Relaxed structures from a DFT study of an adlayer of atomic C on Ir(100)

They can include metastable forms and reference structures, such as a clean host or a free molecule. Learned potentials proposed many of the starting structures, and made any amorphous part.

A slab (CIr80), relaxed in rev-vdW-DF2 with the first 48 atoms held:
81
Lattice="10.9144 0 0 0 10.9144 0 0 0 22.5" pbc="T T F"
Ir 0 0 6
Ir 2.729 0 6
Ir 5.457 0 6
Ir 8.186 0 6
Ir 0 2.729 6
Ir 2.729 2.729 6
Ir 5.457 2.729 6
Ir 8.186 2.729 6
Ir 0 5.457 6
Ir 2.729 5.457 6
Ir 5.457 5.457 6
Ir 8.186 5.457 6
Ir 0 8.186 6
Ir 2.729 8.186 6
Ir 5.457 8.186 6
Ir 8.186 8.186 6
Ir 1.364 1.364 7.929
Ir 4.093 1.364 7.929
Ir 6.822 1.364 7.929
Ir 9.55 1.364 7.929
Ir 1.364 4.093 7.929
Ir 4.093 4.093 7.929
Ir 6.822 4.093 7.929
Ir 9.55 4.093 7.929
Ir 1.364 6.822 7.929
Ir 4.093 6.822 7.929
Ir 6.822 6.822 7.929
Ir 9.55 6.822 7.929
Ir 1.364 9.55 7.929
Ir 4.093 9.55 7.929
Ir 6.822 9.55 7.929
Ir 9.55 9.55 7.929
Ir 0 0 9.859
Ir 2.729 0 9.859
Ir 5.457 0 9.859
Ir 8.186 0 9.859
Ir 0 2.729 9.859
Ir 2.729 2.729 9.859
Ir 5.457 2.729 9.859
Ir 8.186 2.729 9.859
Ir 0 5.457 9.859
Ir 2.729 5.457 9.859
Ir 5.457 5.457 9.859
Ir 8.186 5.457 9.859
Ir 0 8.186 9.859
Ir 2.729 8.186 9.859
Ir 5.457 8.186 9.859
Ir 8.186 8.186 9.859
Ir 1.364 1.364 11.816
Ir 4.096 1.364 11.821
Ir 6.822 1.365 11.825
Ir 9.546 1.365 11.822
Ir 1.365 4.096 11.821
Ir 4.094 4.094 11.816
Ir 6.821 4.081 11.809
Ir 9.549 4.094 11.816
Ir 1.365 6.822 11.825
Ir 4.081 6.821 11.808
Ir 6.822 6.822 11.756
Ir 9.563 6.821 11.809
Ir 1.364 9.547 11.822
Ir 4.094 9.55 11.816
Ir 9.549 9.549 11.816
Ir 6.821 9.563 11.81
Ir 0 0 13.639
Ir 2.727 0.001 13.639
Ir 0.001 2.728 13.639
Ir 2.727 2.727 13.639
Ir 5.456 2.731 13.639
Ir 8.185 2.732 13.639
Ir 2.732 5.456 13.639
Ir 10.912 5.457 13.64
Ir 2.732 8.186 13.64
Ir 10.911 8.185 13.64
Ir 5.457 10.912 13.64
Ir 8.185 10.912 13.64
Ir 5.441 5.443 13.718
Ir 8.201 5.442 13.719
Ir 5.441 8.2 13.718
Ir 8.201 8.2 13.72
C 6.823 6.822 14.33

A slab (CIr80), relaxed in rev-vdW-DF2 with the first 48 atoms held:
81
Lattice="10.9144 0 0 0 10.9144 0 0 0 22.5" pbc="T T F"
Ir 0 0 6
Ir 2.729 0 6
Ir 5.457 0 6
Ir 8.186 0 6
Ir 0 2.729 6
Ir 2.729 2.729 6
Ir 5.457 2.729 6
Ir 8.186 2.729 6
Ir 0 5.457 6
Ir 2.729 5.457 6
Ir 5.457 5.457 6
Ir 8.186 5.457 6
Ir 0 8.186 6
Ir 2.729 8.186 6
Ir 5.457 8.186 6
Ir 8.186 8.186 6
Ir 1.364 1.364 7.929
Ir 4.093 1.364 7.929
Ir 6.822 1.364 7.929
Ir 9.55 1.364 7.929
Ir 1.364 4.093 7.929
Ir 4.093 4.093 7.929
Ir 6.822 4.093 7.929
Ir 9.55 4.093 7.929
Ir 1.364 6.822 7.929
Ir 4.093 6.822 7.929
Ir 6.822 6.822 7.929
Ir 9.55 6.822 7.929
Ir 1.364 9.55 7.929
Ir 4.093 9.55 7.929
Ir 6.822 9.55 7.929
Ir 9.55 9.55 7.929
Ir 0 0 9.859
Ir 2.729 0 9.859
Ir 5.457 0 9.859
Ir 8.186 0 9.859
Ir 0 2.729 9.859
Ir 2.729 2.729 9.859
Ir 5.457 2.729 9.859
Ir 8.186 2.729 9.859
Ir 0 5.457 9.859
Ir 2.729 5.457 9.859
Ir 5.457 5.457 9.859
Ir 8.186 5.457 9.859
Ir 0 8.186 9.859
Ir 2.729 8.186 9.859
Ir 5.457 8.186 9.859
Ir 8.186 8.186 9.859
Ir 1.366 1.364 11.84
Ir 4.091 1.365 11.84
Ir 6.818 1.364 11.811
Ir 9.554 1.364 11.811
Ir 1.372 4.091 11.821
Ir 4.085 4.091 11.82
Ir 6.816 4.096 11.809
Ir 9.555 4.096 11.809
Ir 1.365 6.822 11.815
Ir 4.092 6.821 11.815
Ir 6.819 6.822 11.814
Ir 9.553 6.822 11.814
Ir 6.816 9.547 11.809
Ir 9.555 9.547 11.809
Ir 1.372 9.552 11.821
Ir 4.085 9.552 11.821
Ir 8.186 0 13.631
Ir 5.49 2.737 13.641
Ir 8.186 2.729 13.631
Ir 10.882 2.737 13.641
Ir 2.729 5.476 13.644
Ir 5.463 5.46 13.638
Ir 8.186 5.456 13.632
Ir 10.909 5.46 13.638
Ir 2.729 8.167 13.643
Ir 5.463 8.183 13.638
Ir 8.186 8.187 13.631
Ir 10.909 8.182 13.638
Ir 5.489 10.906 13.641
Ir 10.882 10.906 13.641
Ir 2.729 2.855 13.79
Ir 2.729 10.788 13.79
C 2.727 1.365 14.88

A slab (C4Ir80), relaxed in rev-vdW-DF2 with the first 48 atoms held:
84
Lattice="10.9144 0 0 0 10.9144 0 0 0 22.5" pbc="T T F"
Ir 0 0 6
Ir 2.729 0 6
Ir 5.457 0 6
Ir 8.186 0 6
Ir 0 2.729 6
Ir 2.729 2.729 6
Ir 5.457 2.729 6
Ir 8.186 2.729 6
Ir 0 5.457 6
Ir 2.729 5.457 6
Ir 5.457 5.457 6
Ir 8.186 5.457 6
Ir 0 8.186 6
Ir 2.729 8.186 6
Ir 5.457 8.186 6
Ir 8.186 8.186 6
Ir 1.364 1.364 7.929
Ir 4.093 1.364 7.929
Ir 6.822 1.364 7.929
Ir 9.55 1.364 7.929
Ir 1.364 4.093 7.929
Ir 4.093 4.093 7.929
Ir 6.822 4.093 7.929
Ir 9.55 4.093 7.929
Ir 1.364 6.822 7.929
Ir 4.093 6.822 7.929
Ir 6.822 6.822 7.929
Ir 9.55 6.822 7.929
Ir 1.364 9.55 7.929
Ir 4.093 9.55 7.929
Ir 6.822 9.55 7.929
Ir 9.55 9.55 7.929
Ir 0 0 9.859
Ir 2.729 0 9.859
Ir 5.457 0 9.859
Ir 8.186 0 9.859
Ir 0 2.729 9.859
Ir 2.729 2.729 9.859
Ir 5.457 2.729 9.859
Ir 8.186 2.729 9.859
Ir 0 5.457 9.859
Ir 2.729 5.457 9.859
Ir 5.457 5.457 9.859
Ir 8.186 5.457 9.859
Ir 0 8.186 9.859
Ir 2.729 8.186 9.859
Ir 5.457 8.186 9.859
Ir 8.186 8.186 9.859
Ir 1.365 1.365 11.751
Ir 4.093 1.364 11.798
Ir 6.822 1.365 11.751
Ir 9.55 1.364 11.798
Ir 1.363 4.093 11.799
Ir 4.093 4.093 11.812
Ir 6.821 4.094 11.799
Ir 9.55 4.093 11.812
Ir 1.365 6.822 11.751
Ir 4.093 6.821 11.798
Ir 6.822 6.823 11.752
Ir 9.551 6.821 11.798
Ir 1.363 9.551 11.799
Ir 4.093 9.55 11.812
Ir 6.821 9.551 11.799
Ir 9.55 9.55 11.812
Ir 2.74 2.74 13.706
Ir 5.444 2.74 13.706
Ir 8.198 2.74 13.706
Ir 10.902 2.74 13.707
Ir 2.74 5.445 13.706
Ir 5.444 5.447 13.707
Ir 8.198 5.446 13.707
Ir 10.902 5.446 13.706
Ir 2.741 8.197 13.706
Ir 5.444 8.198 13.706
Ir 8.199 8.198 13.706
Ir 10.902 8.197 13.707
Ir 2.74 10.903 13.707
Ir 5.444 10.904 13.706
Ir 8.197 10.903 13.707
Ir 10.902 10.904 13.706
C 1.363 1.364 14.338
C 6.82 1.365 14.337
C 1.364 6.821 14.336
C 6.821 6.822 14.335

A slab (C4Ir80), relaxed in rev-vdW-DF2 with the first 48 atoms held:
84
Lattice="10.9144 0 0 0 10.9144 0 0 0 22.5" pbc="T T F"
Ir 0 0 6
Ir 2.729 0 6
Ir 5.457 0 6
Ir 8.186 0 6
Ir 0 2.729 6
Ir 2.729 2.729 6
Ir 5.457 2.729 6
Ir 8.186 2.729 6
Ir 0 5.457 6
Ir 2.729 5.457 6
Ir 5.457 5.457 6
Ir 8.186 5.457 6
Ir 0 8.186 6
Ir 2.729 8.186 6
Ir 5.457 8.186 6
Ir 8.186 8.186 6
Ir 1.364 1.364 7.929
Ir 4.093 1.364 7.929
Ir 6.822 1.364 7.929
Ir 9.55 1.364 7.929
Ir 1.364 4.093 7.929
Ir 4.093 4.093 7.929
Ir 6.822 4.093 7.929
Ir 9.55 4.093 7.929
Ir 1.364 6.822 7.929
Ir 4.093 6.822 7.929
Ir 6.822 6.822 7.929
Ir 9.55 6.822 7.929
Ir 1.364 9.55 7.929
Ir 4.093 9.55 7.929
Ir 6.822 9.55 7.929
Ir 9.55 9.55 7.929
Ir 0 0 9.859
Ir 2.729 0 9.859
Ir 5.457 0 9.859
Ir 8.186 0 9.859
Ir 0 2.729 9.859
Ir 2.729 2.729 9.859
Ir 5.457 2.729 9.859
Ir 8.186 2.729 9.859
Ir 0 5.457 9.859
Ir 2.729 5.457 9.859
Ir 5.457 5.457 9.859
Ir 8.186 5.457 9.859
Ir 0 8.186 9.859
Ir 2.729 8.186 9.859
Ir 5.457 8.186 9.859
Ir 8.186 8.186 9.859
Ir 1.364 1.364 11.802
Ir 4.076 1.364 11.803
Ir 6.822 1.364 11.753
Ir 9.567 1.364 11.803
Ir 1.364 4.093 11.753
Ir 4.11 4.093 11.803
Ir 6.822 4.093 11.802
Ir 9.533 4.093 11.803
Ir 1.364 6.822 11.802
Ir 4.076 6.822 11.803
Ir 6.821 6.822 11.753
Ir 9.567 6.821 11.803
Ir 1.364 9.55 11.752
Ir 4.11 9.55 11.803
Ir 6.822 9.55 11.802
Ir 9.533 9.55 11.803
Ir 2.744 0.007 13.709
Ir 10.9 0.006 13.709
Ir 2.744 2.722 13.709
Ir 5.441 2.736 13.709
Ir 8.201 2.735 13.709
Ir 10.899 2.722 13.71
Ir 8.202 5.45 13.709
Ir 2.744 5.465 13.709
Ir 5.442 5.451 13.709
Ir 10.899 5.464 13.709
Ir 2.744 8.18 13.709
Ir 5.441 8.193 13.709
Ir 8.201 8.192 13.709
Ir 10.899 8.179 13.708
Ir 5.442 10.908 13.71
Ir 8.201 10.907 13.709
C 6.822 1.365 14.342
C 1.364 4.093 14.342
C 6.822 6.822 14.342
C 1.365 9.55 14.343

A slab (C4Ir80), relaxed in rev-vdW-DF2 with the first 48 atoms held:
84
Lattice="10.9144 0 0 0 10.9144 0 0 0 22.5" pbc="T T F"
Ir 0 0 6
Ir 2.729 0 6
Ir 5.457 0 6
Ir 8.186 0 6
Ir 0 2.729 6
Ir 2.729 2.729 6
Ir 5.457 2.729 6
Ir 8.186 2.729 6
Ir 0 5.457 6
Ir 2.729 5.457 6
Ir 5.457 5.457 6
Ir 8.186 5.457 6
Ir 0 8.186 6
Ir 2.729 8.186 6
Ir 5.457 8.186 6
Ir 8.186 8.186 6
Ir 1.364 1.364 7.929
Ir 4.093 1.364 7.929
Ir 6.822 1.364 7.929
Ir 9.55 1.364 7.929
Ir 1.364 4.093 7.929
Ir 4.093 4.093 7.929
Ir 6.822 4.093 7.929
Ir 9.55 4.093 7.929
Ir 1.364 6.822 7.929
Ir 4.093 6.822 7.929
Ir 6.822 6.822 7.929
Ir 9.55 6.822 7.929
Ir 1.364 9.55 7.929
Ir 4.093 9.55 7.929
Ir 6.822 9.55 7.929
Ir 9.55 9.55 7.929
Ir 0 0 9.859
Ir 2.729 0 9.859
Ir 5.457 0 9.859
Ir 8.186 0 9.859
Ir 0 2.729 9.859
Ir 2.729 2.729 9.859
Ir 5.457 2.729 9.859
Ir 8.186 2.729 9.859
Ir 0 5.457 9.859
Ir 2.729 5.457 9.859
Ir 5.457 5.457 9.859
Ir 8.186 5.457 9.859
Ir 0 8.186 9.859
Ir 2.729 8.186 9.859
Ir 5.457 8.186 9.859
Ir 8.186 8.186 9.859
Ir 1.366 1.364 11.798
Ir 4.078 1.364 11.799
Ir 6.823 1.364 11.751
Ir 9.565 1.364 11.803
Ir 1.363 4.096 11.756
Ir 4.111 4.089 11.804
Ir 6.823 4.107 11.805
Ir 9.533 4.077 11.795
Ir 1.374 6.822 11.79
Ir 4.088 6.821 11.822
Ir 6.802 6.822 11.81
Ir 9.552 6.822 11.763
Ir 1.362 9.547 11.756
Ir 6.823 9.536 11.805
Ir 4.111 9.554 11.804
Ir 9.533 9.566 11.795
Ir 5.452 5.456 13.633
Ir 5.452 8.187 13.633
Ir 2.76 0.017 13.716
Ir 10.908 0 13.702
Ir 2.761 2.71 13.716
Ir 5.45 2.736 13.71
Ir 8.201 2.737 13.711
Ir 10.908 2.729 13.701
Ir 8.171 5.436 13.715
Ir 2.729 5.46 13.704
Ir 2.729 8.182 13.704
Ir 8.171 8.207 13.715
Ir 5.449 10.907 13.711
Ir 8.2 10.906 13.71
Ir 10.904 5.462 13.789
Ir 10.903 8.181 13.788
C 6.826 1.364 14.349
C 1.395 4.061 14.362
C 9.478 6.822 14.397
C 1.394 9.581 14.362

A slab (C4Ir80), relaxed in rev-vdW-DF2 with the first 48 atoms held:
84
Lattice="10.9144 0 0 0 10.9144 0 0 0 22.5" pbc="T T F"
Ir 0 0 6
Ir 2.729 0 6
Ir 5.457 0 6
Ir 8.186 0 6
Ir 0 2.729 6
Ir 2.729 2.729 6
Ir 5.457 2.729 6
Ir 8.186 2.729 6
Ir 0 5.457 6
Ir 2.729 5.457 6
Ir 5.457 5.457 6
Ir 8.186 5.457 6
Ir 0 8.186 6
Ir 2.729 8.186 6
Ir 5.457 8.186 6
Ir 8.186 8.186 6
Ir 1.364 1.364 7.929
Ir 4.093 1.364 7.929
Ir 6.822 1.364 7.929
Ir 9.55 1.364 7.929
Ir 1.364 4.093 7.929
Ir 4.093 4.093 7.929
Ir 6.822 4.093 7.929
Ir 9.55 4.093 7.929
Ir 1.364 6.822 7.929
Ir 4.093 6.822 7.929
Ir 6.822 6.822 7.929
Ir 9.55 6.822 7.929
Ir 1.364 9.55 7.929
Ir 4.093 9.55 7.929
Ir 6.822 9.55 7.929
Ir 9.55 9.55 7.929
Ir 0 0 9.859
Ir 2.729 0 9.859
Ir 5.457 0 9.859
Ir 8.186 0 9.859
Ir 0 2.729 9.859
Ir 2.729 2.729 9.859
Ir 5.457 2.729 9.859
Ir 8.186 2.729 9.859
Ir 0 5.457 9.859
Ir 2.729 5.457 9.859
Ir 5.457 5.457 9.859
Ir 8.186 5.457 9.859
Ir 0 8.186 9.859
Ir 2.729 8.186 9.859
Ir 5.457 8.186 9.859
Ir 8.186 8.186 9.859
Ir 1.377 1.351 11.795
Ir 4.088 1.382 11.808
Ir 6.804 1.36 11.807
Ir 9.551 1.365 11.758
Ir 1.363 4.092 11.757
Ir 4.11 4.097 11.808
Ir 6.826 4.076 11.808
Ir 9.537 4.106 11.793
Ir 1.368 6.839 11.807
Ir 4.08 6.809 11.792
Ir 6.82 6.823 11.756
Ir 9.567 6.817 11.808
Ir 4.094 9.548 11.758
Ir 9.545 9.533 11.807
Ir 1.347 9.555 11.807
Ir 6.834 9.562 11.794
Ir 5.458 2.728 13.631
Ir 0.001 8.186 13.631
Ir 0.002 0 13.706
Ir 2.7 0.031 13.723
Ir 2.729 2.728 13.706
Ir 8.187 2.73 13.705
Ir 8.216 5.428 13.722
Ir 0 5.457 13.706
Ir 2.759 5.486 13.719
Ir 5.457 5.46 13.704
Ir 2.731 8.185 13.704
Ir 8.184 8.186 13.705
Ir 5.459 10.912 13.704
Ir 8.157 10.884 13.72
Ir 0 2.728 13.797
Ir 5.458 8.186 13.799
C 9.513 1.327 14.371
C 1.401 4.13 14.372
C 6.859 6.784 14.375
C 4.055 9.588 14.374

A slab (C6Ir80), relaxed in rev-vdW-DF2 with the first 48 atoms held:
86
Lattice="10.9144 0 0 0 10.9144 0 0 0 22.5" pbc="T T F"
Ir 0 0 6
Ir 2.729 0 6
Ir 5.457 0 6
Ir 8.186 0 6
Ir 0 2.729 6
Ir 2.729 2.729 6
Ir 5.457 2.729 6
Ir 8.186 2.729 6
Ir 0 5.457 6
Ir 2.729 5.457 6
Ir 5.457 5.457 6
Ir 8.186 5.457 6
Ir 0 8.186 6
Ir 2.729 8.186 6
Ir 5.457 8.186 6
Ir 8.186 8.186 6
Ir 1.364 1.364 7.929
Ir 4.093 1.364 7.929
Ir 6.822 1.364 7.929
Ir 9.55 1.364 7.929
Ir 1.364 4.093 7.929
Ir 4.093 4.093 7.929
Ir 6.822 4.093 7.929
Ir 9.55 4.093 7.929
Ir 1.364 6.822 7.929
Ir 4.093 6.822 7.929
Ir 6.822 6.822 7.929
Ir 9.55 6.822 7.929
Ir 1.364 9.55 7.929
Ir 4.093 9.55 7.929
Ir 6.822 9.55 7.929
Ir 9.55 9.55 7.929
Ir 0 0 9.859
Ir 2.729 0 9.859
Ir 5.457 0 9.859
Ir 8.186 0 9.859
Ir 0 2.729 9.859
Ir 2.729 2.729 9.859
Ir 5.457 2.729 9.859
Ir 8.186 2.729 9.859
Ir 0 5.457 9.859
Ir 2.729 5.457 9.859
Ir 5.457 5.457 9.859
Ir 8.186 5.457 9.859
Ir 0 8.186 9.859
Ir 2.729 8.186 9.859
Ir 5.457 8.186 9.859
Ir 8.186 8.186 9.859
Ir 1.364 1.364 11.775
Ir 4.088 1.365 11.761
Ir 6.822 1.364 11.791
Ir 9.555 1.364 11.76
Ir 1.364 4.093 11.774
Ir 4.111 4.093 11.784
Ir 6.821 4.093 11.811
Ir 9.532 4.093 11.784
Ir 1.364 6.822 11.775
Ir 4.089 6.822 11.761
Ir 6.822 6.822 11.79
Ir 9.554 6.821 11.761
Ir 1.364 9.55 11.774
Ir 4.111 9.551 11.784
Ir 6.821 9.55 11.811
Ir 9.532 9.55 11.784
Ir 5.472 2.743 13.707
Ir 8.172 2.742 13.707
Ir 5.472 5.443 13.707
Ir 8.172 5.442 13.707
Ir 5.472 8.2 13.707
Ir 8.172 8.2 13.707
Ir 5.471 10.901 13.707
Ir 8.173 10.901 13.707
Ir 2.733 0.001 13.776
Ir 10.911 0.001 13.776
Ir 2.733 2.727 13.776
Ir 10.911 2.727 13.776
Ir 2.733 5.458 13.776
Ir 10.911 5.457 13.776
Ir 2.733 8.184 13.776
Ir 10.911 8.185 13.776
C 4.16 1.365 14.392
C 9.485 1.364 14.392
C 1.366 4.092 14.435
C 4.16 6.823 14.39
C 9.485 6.822 14.388
C 1.366 9.551 14.435

A slab (C6Ir80), relaxed in rev-vdW-DF2 with the first 48 atoms held:
86
Lattice="10.9144 0 0 0 10.9144 0 0 0 22.5" pbc="T T F"
Ir 0 0 6
Ir 2.729 0 6
Ir 5.457 0 6
Ir 8.186 0 6
Ir 0 2.729 6
Ir 2.729 2.729 6
Ir 5.457 2.729 6
Ir 8.186 2.729 6
Ir 0 5.457 6
Ir 2.729 5.457 6
Ir 5.457 5.457 6
Ir 8.186 5.457 6
Ir 0 8.186 6
Ir 2.729 8.186 6
Ir 5.457 8.186 6
Ir 8.186 8.186 6
Ir 1.364 1.364 7.929
Ir 4.093 1.364 7.929
Ir 6.822 1.364 7.929
Ir 9.55 1.364 7.929
Ir 1.364 4.093 7.929
Ir 4.093 4.093 7.929
Ir 6.822 4.093 7.929
Ir 9.55 4.093 7.929
Ir 1.364 6.822 7.929
Ir 4.093 6.822 7.929
Ir 6.822 6.822 7.929
Ir 9.55 6.822 7.929
Ir 1.364 9.55 7.929
Ir 4.093 9.55 7.929
Ir 6.822 9.55 7.929
Ir 9.55 9.55 7.929
Ir 0 0 9.859
Ir 2.729 0 9.859
Ir 5.457 0 9.859
Ir 8.186 0 9.859
Ir 0 2.729 9.859
Ir 2.729 2.729 9.859
Ir 5.457 2.729 9.859
Ir 8.186 2.729 9.859
Ir 0 5.457 9.859
Ir 2.729 5.457 9.859
Ir 5.457 5.457 9.859
Ir 8.186 5.457 9.859
Ir 0 8.186 9.859
Ir 2.729 8.186 9.859
Ir 5.457 8.186 9.859
Ir 8.186 8.186 9.859
Ir 1.364 1.351 11.787
Ir 4.093 1.364 11.755
Ir 6.822 1.378 11.787
Ir 9.55 1.364 11.755
Ir 1.364 4.093 11.769
Ir 4.106 4.093 11.787
Ir 6.822 4.093 11.828
Ir 9.537 4.093 11.787
Ir 1.364 6.835 11.787
Ir 4.093 6.822 11.755
Ir 6.822 6.808 11.787
Ir 9.55 6.822 11.755
Ir 1.364 9.55 11.828
Ir 4.08 9.55 11.787
Ir 6.822 9.55 11.769
Ir 9.564 9.55 11.787
Ir 2.735 0.006 13.698
Ir 10.908 0.006 13.699
Ir 5.451 2.722 13.699
Ir 8.193 2.722 13.699
Ir 5.451 5.464 13.699
Ir 8.193 5.464 13.699
Ir 2.735 8.179 13.699
Ir 10.908 8.179 13.698
Ir 0.013 2.741 13.782
Ir 2.716 2.741 13.782
Ir 0.013 5.444 13.782
Ir 2.716 5.444 13.782
Ir 5.47 8.199 13.782
Ir 8.173 8.199 13.782
Ir 5.47 10.901 13.782
Ir 8.173 10.902 13.782
C 4.093 1.364 14.404
C 9.55 1.364 14.404
C 4.093 6.822 14.404
C 9.55 6.821 14.404
C 1.365 4.093 14.497
C 6.822 9.55 14.497

A slab (C6Ir80), relaxed in rev-vdW-DF2 with the first 48 atoms held:
86
Lattice="10.9144 0 0 0 10.9144 0 0 0 22.5" pbc="T T F"
Ir 0 0 6
Ir 2.729 0 6
Ir 5.457 0 6
Ir 8.186 0 6
Ir 0 2.729 6
Ir 2.729 2.729 6
Ir 5.457 2.729 6
Ir 8.186 2.729 6
Ir 0 5.457 6
Ir 2.729 5.457 6
Ir 5.457 5.457 6
Ir 8.186 5.457 6
Ir 0 8.186 6
Ir 2.729 8.186 6
Ir 5.457 8.186 6
Ir 8.186 8.186 6
Ir 1.364 1.364 7.929
Ir 4.093 1.364 7.929
Ir 6.822 1.364 7.929
Ir 9.55 1.364 7.929
Ir 1.364 4.093 7.929
Ir 4.093 4.093 7.929
Ir 6.822 4.093 7.929
Ir 9.55 4.093 7.929
Ir 1.364 6.822 7.929
Ir 4.093 6.822 7.929
Ir 6.822 6.822 7.929
Ir 9.55 6.822 7.929
Ir 1.364 9.55 7.929
Ir 4.093 9.55 7.929
Ir 6.822 9.55 7.929
Ir 9.55 9.55 7.929
Ir 0 0 9.859
Ir 2.729 0 9.859
Ir 5.457 0 9.859
Ir 8.186 0 9.859
Ir 0 2.729 9.859
Ir 2.729 2.729 9.859
Ir 5.457 2.729 9.859
Ir 8.186 2.729 9.859
Ir 0 5.457 9.859
Ir 2.729 5.457 9.859
Ir 5.457 5.457 9.859
Ir 8.186 5.457 9.859
Ir 0 8.186 9.859
Ir 2.729 8.186 9.859
Ir 5.457 8.186 9.859
Ir 8.186 8.186 9.859
Ir 1.365 1.363 11.764
Ir 4.106 1.366 11.783
Ir 6.819 1.362 11.818
Ir 9.531 1.383 11.795
Ir 1.351 4.091 11.783
Ir 4.092 4.095 11.764
Ir 6.841 4.074 11.795
Ir 9.552 4.095 11.818
Ir 1.368 6.825 11.77
Ir 4.098 6.816 11.774
Ir 6.82 6.822 11.764
Ir 9.548 6.809 11.783
Ir 4.09 9.547 11.77
Ir 9.552 9.55 11.764
Ir 1.359 9.555 11.774
Ir 6.823 9.563 11.783
Ir 8.186 2.729 13.638
Ir 5.459 0.002 13.705
Ir 8.177 0.008 13.707
Ir 5.465 2.72 13.707
Ir 10.906 2.737 13.707
Ir 8.194 5.449 13.707
Ir 10.912 5.455 13.705
Ir 2.706 0.018 13.777
Ir 10.908 0.007 13.781
Ir 2.729 2.729 13.781
Ir 2.751 5.439 13.777
Ir 5.464 5.45 13.781
Ir 2.729 8.186 13.765
Ir 5.475 8.163 13.777
Ir 8.186 8.186 13.781
Ir 10.897 8.209 13.777
C 1.327 1.403 14.442
C 4.131 4.054 14.442
C 1.339 6.797 14.389
C 6.86 6.784 14.442
C 4.118 9.575 14.389
C 9.511 9.588 14.442

A slab (C6Ir80), relaxed in rev-vdW-DF2 with the first 48 atoms held:
86
Lattice="10.9144 0 0 0 10.9144 0 0 0 22.5" pbc="T T F"
Ir 0 0 6
Ir 2.729 0 6
Ir 5.457 0 6
Ir 8.186 0 6
Ir 0 2.729 6
Ir 2.729 2.729 6
Ir 5.457 2.729 6
Ir 8.186 2.729 6
Ir 0 5.457 6
Ir 2.729 5.457 6
Ir 5.457 5.457 6
Ir 8.186 5.457 6
Ir 0 8.186 6
Ir 2.729 8.186 6
Ir 5.457 8.186 6
Ir 8.186 8.186 6
Ir 1.364 1.364 7.929
Ir 4.093 1.364 7.929
Ir 6.822 1.364 7.929
Ir 9.55 1.364 7.929
Ir 1.364 4.093 7.929
Ir 4.093 4.093 7.929
Ir 6.822 4.093 7.929
Ir 9.55 4.093 7.929
Ir 1.364 6.822 7.929
Ir 4.093 6.822 7.929
Ir 6.822 6.822 7.929
Ir 9.55 6.822 7.929
Ir 1.364 9.55 7.929
Ir 4.093 9.55 7.929
Ir 6.822 9.55 7.929
Ir 9.55 9.55 7.929
Ir 0 0 9.859
Ir 2.729 0 9.859
Ir 5.457 0 9.859
Ir 8.186 0 9.859
Ir 0 2.729 9.859
Ir 2.729 2.729 9.859
Ir 5.457 2.729 9.859
Ir 8.186 2.729 9.859
Ir 0 5.457 9.859
Ir 2.729 5.457 9.859
Ir 5.457 5.457 9.859
Ir 8.186 5.457 9.859
Ir 0 8.186 9.859
Ir 2.729 8.186 9.859
Ir 5.457 8.186 9.859
Ir 8.186 8.186 9.859
Ir 6.821 9.571 11.747
Ir 4.108 1.345 11.785
Ir 9.534 1.345 11.784
Ir 1.364 1.366 11.759
Ir 6.82 1.386 11.799
Ir 1.365 4.086 11.776
Ir 4.086 4.093 11.761
Ir 6.822 4.084 11.78
Ir 9.558 4.092 11.761
Ir 1.365 6.813 11.766
Ir 4.103 6.841 11.788
Ir 6.822 6.81 11.752
Ir 9.539 6.842 11.789
Ir 1.363 9.546 11.794
Ir 4.083 9.545 11.808
Ir 9.558 9.543 11.809
Ir 5.422 0.047 13.729
Ir 8.22 0.043 13.726
Ir 5.459 2.734 13.706
Ir 8.189 2.734 13.705
Ir 2.749 8.187 13.71
Ir 10.894 8.188 13.712
Ir 2.749 10.894 13.709
Ir 10.895 10.894 13.708
Ir 0.012 2.706 13.779
Ir 2.719 2.705 13.778
Ir 2.739 5.436 13.772
Ir 10.907 5.435 13.773
Ir 5.453 5.469 13.776
Ir 8.193 5.467 13.775
Ir 5.446 8.206 13.798
Ir 8.197 8.202 13.803
C 6.821 9.696 14.323
C 1.364 1.278 14.403
C 4.109 4.047 14.426
C 9.535 4.047 14.429
C 6.823 6.783 14.411
C 1.363 6.868 14.363
